compound; symmetry; method; remark; net spin moment [μ_B/atom]
CuHS; P21; r2SCAN+D4; -; 0.00
K2Li2ZrTe4; C2/m; r2SCAN meta-GGA; -; 0.00
tin(IV) sulfide; P63/mmc; r2SCAN+rVV10; -; 0.00
K2LiGaF6; Fm-3m; r2SCAN meta-GGA; -; 0.00
LaVCrB6; Imm2; r2SCAN meta-GGA; -; 0.00
SrZn2; P63/mmc; r2SCAN meta-GGA; -; 0.00
CaGaAl; P-6m2; r2SCAN meta-GGA; -; 0.00
KLaSiS4; P21; r2SCAN meta-GGA; -; 0.00
Cu2ZnTiS4; P-42m; r2SCAN+rVV10; -; 0.00
Mg2Zn2Mo5N9; P-6m2; r2SCAN meta-GGA; -; 0.00
hydrogen chloride; P63/m; r2SCAN+D4; -; 0.00
MgHgCd; Pnma; r2SCAN meta-GGA; -; 0.00
RaPd2Cd2; I4/mmm; r2SCAN meta-GGA; -; 0.00
LuAuPb; P63mc; r2SCAN meta-GGA; -; 0.00
BiGaO3; Pm; r2SCAN meta-GGA; -; 0.00
Ba2ZnMoO6; Fm-3m; r2SCAN meta-GGA; -; 0.00
GaGeCl3; R-3; optB86b-vdW; -; 0.00
cobalt diphosphide; Pa-3; r2SCAN meta-GGA; -; 0.00
zirconium titanate; Pnc2; r2SCAN meta-GGA; -; 0.00
SrPtCd2; Cmcm; r2SCAN meta-GGA; -; 0.00
La2SnSbTe2; P-4m2; r2SCAN+rVV10; -; 0.00
MgPd2Be; P4/mmm; r2SCAN meta-GGA; -; 0.00
LaBe2Al; Cmmm; r2SCAN meta-GGA; -; 0.00
Hf4Sn3B4; P-6m2; r2SCAN meta-GGA; -; 0.00
BaMn2N2; I4/mmm; r2SCAN meta-GGA; -; 0.00
KGe5As3P4; Pmc21; r2SCAN+rVV10; -; 0.00
Bi5CuS8; C2/m; r2SCAN+rVV10; -; 0.00
Au2BrF; Cmm2; optB86b-vdW; -; 0.00
LiBeN; P21/c; r2SCAN meta-GGA; -; 0.00
ScTi2Nb3In2; P4/mmm; r2SCAN+rVV10; the magnetic order is undecided; 0.04
Th2Cu2Se; R-3m; r2SCAN meta-GGA; -; 0.00
TlFeVS4; I222; DFT (PBEsol); -; 0.00